DFT results

InGaZnO4 (P2/m), vacancy of O, with its cations ordered, on the O site with 1 Ga + 3 In neighbours at a mean 2.15 Å, net spin 0 μB at charge +2 and 1 μB at charge +1, in a metastable form at charge +1 by r²SCAN + one-dimensional multiphonon theory with HSE06 coupling (remark: one charge is never the lowest (negative U); one charge would lose its carrier to a band; from an extrapolated curve; near or past the s-wave limit, so it only shows fast capture; such values missed their lab check badly, and real capture can be far faster) -> direct multiphonon electron capture cross-section at 300 K, charge state +2 1.2e-14 cm²
the reaction BH3* + Cl* → BH2* + HCl* on Ni(111) by harmonic transition-state theory on optB88-vdW//rev-vdW-DF2 (remark: the same calculation in rev-vdW-DF2 missed its lab check on barriers; probably too high; only an estimate, as no saddle converged) -> log10 k_fwd (s⁻¹ per site, unit coverages) at 200 °C -1.8, log10 k_fwd (s⁻¹ per site, unit coverages) at 300 °C 1.4, log10 k_fwd (s⁻¹ per site, unit coverages) at 400 °C 3.7, log₁₀(k_−1/s⁻¹), reverse step, per site with θ = 1 for each reacting adsorbate, T = 300 °C 12.1
(-111) surface of monoclinic HfO2, bare at first, then loaded with 0.8 HF per nm², 1.31 nm² supercell by HSE06//r²SCAN+rVV10 (remark: a rebuilt layer, which a real surface needn't reach) -> change in vacuum level on surface modification, aligned to the potential in the slab interior -0.15 eV
gas-phase reaction [Ir(CO)4]2 → 2 Ir(CO)4 by a collision-limit estimate on CCSD(T)//PBE0-D3(BJ) (remark: not checked against measurements; the dimer is a loose pair) -> log10 of an upper bound on the high-pressure rate constant in s⁻¹ at 200 °C -2.2, log10 of an upper bound on the high-pressure rate constant in s⁻¹ at 300 °C 1.7, log10 of an upper bound on the high-pressure rate constant in s⁻¹ at 400 °C 4.4
the reaction PtCl2(CO)2(g) + H2(g) → Pt(s) + 2 CO(g) + 2 HCl(g) by optB88-vdW//rev-vdW-DF2 (remark: this method missed its lab check, putting depositions too far uphill) -> electronic energy of reaction 1.16 eV, Gibbs reaction energy at 200 °C, all gases at 1 bar each -0.28 eV, Gibbs reaction energy at 300 °C, all gases at 1 bar each -0.56 eV, Gibbs reaction energy at 400 °C, all gases at 1 bar each -0.83 eV
hydroxylated α-Al2O3(0001), with 15.3 bridging OH per nm², reacted SnF4 (split into F3HOSn (with OH from the slab, on O) and F (on Al)), coverage 0.73 per nm² by r²SCAN on r²SCAN+rVV10 geometries (remark: other products may be lower) -> ΔE_vac (adsorbate-covered minus adsorbate-free surface) 1.11 eV
N2H4* → 2 NH2* on F-precovered Mo(110) (7.1 F/nm²), supercell area of 1.12 nm² by harmonic transition-state theory on RPBE//rev-vdW-DF2 (remark: the layer rearranges into a higher form than its reference, and a lower one may exist) -> log10 of the forward rate coefficient in s⁻¹ at 200 °C 9.7, log10 of the forward rate coefficient in s⁻¹ at 300 °C 10.4, log10 of the forward rate coefficient in s⁻¹ at 400 °C 10.9, log₁₀(k_−1/s⁻¹), reverse step, per site with θ = 1 for each reacting adsorbate, T = 300 °C -7.0
(0001)-oriented wurtzite ZnO between shorted (111)-oriented platinum electrodes, 8 cation planes in the film, lattice mismatch taken up by straining the fcc platinum, sharp-interface monodomain model by PBEsol on r²SCAN+rVV10 geometries (remark: not checked against measurements; carriers spilled into the film in r2SCAN+rVV10, so barriers and fields reflect a pinned band edge, not the interface) -> out-of-plane electric field Ez inside the film (negative if antiparallel to P) 3.2 MV/cm
bare W(110) versus amorphous Si3N4 with 4.3 NH2 and 4.3 NH per nm², initial uptake of tris(tert-butoxy)(hydroxy)silane with no inhibitor, 10 Pa precursor partial pressure by transition-state theory on r²SCAN+rVV10 (no better than guessing on published processes) (remark: this method missed its lab check on sticking probabilities; first steps on ideal surfaces, not a film's selectivity; one patch of a glass that a learned potential made; the limits are for a further step that takes 1 s or no time; the slab has a lower form; this approach missed its lab check on selectivity; uptake on Si3N4 may be too low) -> lower limit of log10 r_uptake(W(110)) − log10 r_uptake(Si3N4) at 150 °C 0.0, lower limit of log10 r_uptake(W(110)) − log10 r_uptake(Si3N4) at 350 °C 3.3, upper limit of the log10 uptake-rate ratio W(110)/Si3N4 at 150 °C 1.6, upper limit of the log10 uptake-rate ratio W(110)/Si3N4 at 350 °C 6.1
gas-phase dissociative electron attachment e⁻ + Ta(vinyl)F4 → Ta(vinyl)F3 + F⁻ by B2GP-PLYP-D3(BJ)//ωB97X-D3(BJ) (remark: not checked against measurements) -> thermochemical threshold Eth(0 K) 2.78 eV
amorphous Si3N4 with 4.3 NH2 and 4.3 NH per nm², reaction N-H* + MoO2Cl2 → N-MoO2Cl* + HCl at a full inhibitor layer of dichlorodimethylsilane (bound by SiMe2Cl2 + H* → SiC2H6Cl* + HCl; 2.6 per nm²), less one molecule per cell,, 1.16 nm² cell by rev-vdW-DF2//r²SCAN+rVV10 (remark: not checked against measurements; its edge-sharing tetrahedra may be unusually reactive; one patch of a glass that a learned potential made; the slab has a lower form) -> energy of the separated products relative to the separated reactants 0.28 eV
the aqueous cleavage of the Ge-H bond of GeH(GeH3)2-H (a cluster model of germanium) by OH⁻, 3 further explicit waters, etchant at 1 mol/L, an alternative to the lowest path found, direct path with no adduct by LC-ωPBE-D3(BJ)/SMD//B3LYP-D4 (remark: this method missed its lab check; ωB97M-V's barriers for Ge and SiGe are far above those from measured etch rates) -> largest free energy barrier at 25 °C measured from the reactants or any preceding minimum 139.4 kJ/mol
an isolated pair of neutral Ga and Lu atoms, lowest electronic state found, spin-unrestricted by scalar-relativistic r²SCAN -> ⟨S²⟩ at 0.8 Å 6.01, ⟨S²⟩ at 0.9 Å 2.01, ⟨S²⟩ at 1 Å 0.00, ⟨S²⟩ at 1.1 Å 0.00, ⟨S²⟩ at 1.2 Å 0.00, ⟨S²⟩ at 1.3 Å 0.00
AlMe2(OiPr) adsorbed on Si0.5Ge0.5(100), with OH on each dimer's Si and H on its Ge, on alternate sides of the row, adsorbed as the whole molecule, 0.82 per square nanometre by rev-vdW-DF2//r²SCAN+rVV10 (remark: not checked against measurements; one random arrangement of the alloy; counts from the monomer, though the vapour can be largely dimers; at best metastable, as a reacted form is lower in r2SCAN+rVV10) -> E_ads (negative for stable adsorption) -1.31 eV
an interstitial O2 molecule in amorphous In-Zn oxide (In:Zn = 1:2), at a site beside a void where it rests at charge 0 as a triplet O2 molecule, with O bonded to no metal, and O bonded to Zn at 2.34 Å, Zn at 2.44 Å, Fermi level at the conduction band minimum, against O2 gas by HISS (remark: a learned potential made the glass; not checked against measurements, and a related check on crystals missed; without dispersion; one site in one model; includes a lasting rearrangement of the glass) -> E_f (q = 0) 1.44 eV
clean Cu(111), reaction [C2F3O2]* + HfCl4 → Cl* + [C2F3O2]HfCl3* at a full inhibitor layer of CF3COOH (bound by CF3COOH → C2O2F3* + ½ H2; 6.1 per nm²), 1.48 nm² slab cell, gas phase at 10 Pa by transition-state theory on rev-vdW-DF2//r²SCAN+rVV10 (remark: not checked against measurements; a chelated product may be lower; from a constrained structure, not a true saddle; the top may be a constrained point on the way into the layer; with estimated vibrations) -> base-10 logarithm of the reverse rate coefficient in s⁻¹ at 250 °C -3.2
H-transfer step from adsorbed CH3C(O)2CHC(CH3)O to the Ru(10-15) surface, CH3C(O)2CHC(CH3)O* → CH3C(O)2CHC(CH2)O* + H* by rev-vdW-DF2 (remark: this method missed its lab check) -> activation energy (Ea) relative to the adsorbed reactant state 0.20 eV
NH2NH on NH-precovered Ir(111) (7.8 NH/nm²), supercell area of 1.03 nm² by optB88-vdW//rev-vdW-DF2 (remark: the same calculation in rev-vdW-DF2 missed its lab check on clean surfaces; the layer rearranges into a higher form than its reference, and a lower one may exist) -> formation energy with NH3(g) and H2(g) as reference states 1.64 eV, E_ads − E_ads(clean surface), positive if weaker 1.23 eV
sinoite (Si2N2O), O-on-N antisite defect neighboring a F-for-O substitution (ON–FO), charge 0, atom: Si with 1 F at 1.64 Å, 2 N at 1.77 Å and 1 Si at 2.46 Å, 1.1 Å from the defect by HSE06 ΔSCF on r²SCAN geometries (remark: such values missed their lab check; the frozen core may make Si's shifts 10 to 20% too large) -> change in silicon 2p binding energy from its perfect-crystal value -0.10 eV
amorphous indium-zinc oxide (1:3 In:Zn), Zn atom (neighbours O at 1.89, 1.99 and 2.00 Å; H at 1.71 Å; nearest metal Zn at 2.72 Å; 1.71 Å from the defect) at an O vacancy holding one H (charge -1; as H on metal; the missing O was bonded to 1 In and 3 Zn; nearest metals Zn at 2.0 Å, Zn at 2.1 Å, Zn at 2.4 Å, In at 2.5 Å and Zn at 3.1 Å) by LAK on r²SCAN geometries (remark: such values missed their lab check; a learned potential made the glass; it may ionize in a larger cell; metals trap two of the electrons, and in HSE06 such forms are almost never as stable as charge +1; includes a lasting rearrangement of the glass) -> electric quadrupole interaction constant C_Q(⁶⁷Zn) 17.0 MHz, EFG tensor asymmetry 0.70
orthorhombic Ag2Ca (#74), r²SCAN geometry, a < b < c setting by r²SCAN + Boltzmann transport with a constant mean free path (remark: this method missed its lab check) -> apparent carrier conc. n_Hall at 295 K (from magnitude of avg. RH) 1.51 ×10²² cm⁻³, μH(295 K) per nm of mean free path 2.72 cm²/(V s)
Ga,Sc-codoped polar orthorhombic (Pca2_1) Hf0.5Zr0.5O2 with Ga on 6.25% and Sc on 6.25% of the cation sites and compensating vacancies on 3.12% of the O sites, stress-free, one Hf14Zr14Ga2Sc2O62 SQS, homogeneous ferroelectric reversal along the tetragonal-mediated path by HSE06 on r²SCAN+rVV10 geometries (remark: not checked against measurements; a more distorted form of the stress-free polar phase is lower; includes an atom's hop to another site) -> polarisation switching barrier 38.5 meV per formula unit
crystalline silicon (Fd-3m) with 9.2×10²⁰ cm⁻³ of germanium impurities occupying 1.85% of the lattice sites, non-SOC calculation, ordered array of neutral impurities, host at its undoped r2SCAN lattice constants by LAK on r²SCAN geometries (remark: the same calculation in HSE06 missed its lab check) -> calculated dopant-induced band-gap change ΔEg between host-derived band edges -0.008 eV
cleavage of the Si–N bond of the silicon nitride cluster model Si(NHSiH3)2F-NHSiH3 by H2SO4 in aqueous solution, with 3 extra water molecules treated explicitly, 1 mol L⁻¹ preassembled etchant, via an associative pathway by ωB97M-V/SMD//B3LYP-D4 (remark: this method missed its lab check) -> ΔE_elec of the reactant complex vs. separated reactants -51.8 kJ/mol, E_elec rel. to isolated reactants (TS1, Si-O formation, 2 × H transfer) -48.7 kJ/mol, electronic energy of the adduct intermediate relative to the separated reactants -80.2 kJ/mol, electronic energy change from the isolated reactants to transition state 2 (Si-N bond dissociation) -48.2 kJ/mol, electronic energy ΔE of the product complex referenced to the free reactants -130.5 kJ/mol
gaseous BH(PH3), name: hydrido(phosphine)boron by ωB97M-V//ωB97X-D3(BJ) -> B 2p contribution to the orbital from which the electron is removed in vertical ionisation 67 %, H 1s contribution to the orbital from which the electron is removed in vertical ionisation 17 %, P 3p contribution to the orbital from which the electron is removed in vertical ionisation 5 %, proportion of the orbital losing an electron on vertical ionization that is not described by the free atoms' occupied shells 11 %, r.m.s. radius of the orbital that loses an electron on vertical ionisation 1.6 angstrom
S vacancy near the interface of amorphous SiO2 on one-layer MoS2, 1.5 Å into the monolayer MoS2 from interface 1, total charge +1, reaction: H in the S vacancy → the vacancy + H on a nearby anion by r²SCAN+rVV10 (remark: one path at one site in one model; may include a change elsewhere in the stack; not checked against measurements) -> forward barrier height 1.66 eV, reverse barrier 1.20 eV, reaction energy (negative = exothermic) 0.46 eV
the reaction AlH3I* + TaI4* → TaHI4* + AlH2I* on Al-terminated Al3Ta(110) by RPBE//rev-vdW-DF2 (remark: this method puts whole depositions too far uphill) -> energy change of the surface reaction, each species adsorbed on its own -0.05 eV
amorphous indium-zinc oxide (2:1 In:Zn), O atom (bonded to 3 In and 1 Zn; 2.73 Å from the defect) at an O vacancy holding one H (charge +1; as H on metal; the missing O was bonded to 3 In and 1 Zn; nearest metals Zn at 1.8 Å, In at 2.1 Å, In at 2.3 Å, In at 2.6 Å and In at 3.4 Å) by r²SCAN (remark: such values missed their lab check; a learned potential made the glass) -> C_Q(¹⁷O) -1.52 MHz, EFG tensor asymmetry 0.16
Si(100)-(2×1):H with one H per dimer atom, reaction Si-H* + HfI4 → Si-I* + HfHI3, 1.18 nm² slab cell, gas phase at 10 Pa by transition-state theory on HSE06-D3(BJ)//r²SCAN+rVV10 (remark: r2SCAN+rVV10 missed its lab check on sticking probabilities) -> log10(r_net / s⁻¹) per site at 150 °C, competing reactions neglected -5.4, log10(r_net / s⁻¹) per site at 250 °C, competing reactions neglected -3.6, log10(r_net / s⁻¹) per site at 350 °C, competing reactions neglected -2.7, log10(r_net / s⁻¹) per site at 450 °C, competing reactions neglected -2.4
free-standing monolayer phosphorene with an Fe adatom by r²SCAN+rVV10 (remark: the same atoms are lower as another defect; such values missed their lab check) -> (1+/0) charge transition level above the VBM 0.08 eV, (1+/0) charge transition level below the CBM 0.95 eV, vacuum-aligned ε(+1/0) -5.11 eV
gas-phase dissociation SiH2(vinyl)⁻ → SiH(vinyl) + H⁻ by ωB97M-V//ωB97X-D3(BJ) (remark: not checked against measurements) -> dissociation energy at 0 K 3.31 eV
(010)-oriented monoclinic HfO2 between two (001)-oriented TiN electrodes with O added at an areal density of 7.5 nm⁻², O atom (bonded to 1 Ti at 1.96 Å and 2 Hf at 2.14 to 2.17 Å; 2.8 Å from the defect's centre; 1.9 Å into the monoclinic HfO2(010) from the electrode's outer plane) at an N vacancy (in the electrode's outer plane) in a stack by PBEsol ΔSCF on r²SCAN geometries (remark: atoms' shifts narrowly missed their lab check; one small model of the interface; includes a wider rearrangement of the stack; atoms move off their sites; the oxide's binding energies are probably too high) -> O 1s BE (vs. EF, calibrated to one measured line) 530.64 eV